Calculated properties

Ag2PdBr6 [P-31m, #162], start: HSE06 by GW (G₀W₀@HSE06) -> computed Eg 0.74 eV
gamma-In2S3 [P-3m1] by r2SCAN -> total magnetic moment per atom 0.00 Bohr magnetons per atom
CuBeAs [F-43m, #216] by HSEsol -> V/N 14.0 Å3/atom
Mg2Ni3F12 [R-3, #148] by r2SCAN+U -> V/N 11.0 Å3/atom
Li4FeN2 (lithium nitridoferrate(II)) [Immm, #71] by r2SCAN -> crystallographic density Dx 2.14 g/cc, energy relative to competing phases 131 meV per atom, cohesion energy 3.30 eV atom⁻¹, DOS at EF 0.33 per eV per atom
EuB3C3 [Pm-3n, #223] by PBE -> B0 236 GPa
Na8Cd3S7 [Cm] by r2SCAN -> V/N 24.2 Å3/atom
Tl3Au4Te3 [P21/m] by PBEsol -> V/N 27.5 Å3/atom
Lu3Mg3Ga2B [P-62m, #189], without spin polarization by r2SCAN -> V/N 19.6 Å3/atom
HoHSe [P-6m2, #187] by r2SCAN -> V/N 16.3 Å3/atom
Cu3Mn2O6 [C2/m, #12] by r2SCAN+rVV10 -> total magnetic moment per atom 0.45 Bohr magnetons per atom
NaMnF3 (sodium trifluoromanganate) [P1, #1] by r2SCAN (remark: the magnetic order is undecided) -> maximum atomic magnetic moment μ_max 4.23 μB, Js 0.59 T, magnetic energy difference ΔE = E_other − EFM (lowest-energy other order) -12.4 meV per magnetic atom
MgPtI4 [P21/c, #14] by optB86b-vdW -> crystallographic density Dx 6.11 g/cc
Na3NbTe4 [P-43m] by PBE -> V/N 55.2 Å3/atom
RbAg3Te2 [C2/m, #12] by HSE06 -> computed Eg^dir 1.00 eV
Li3VS4 [Pmn21, #31] by r2SCAN -> computed Eg^dir 2.06 eV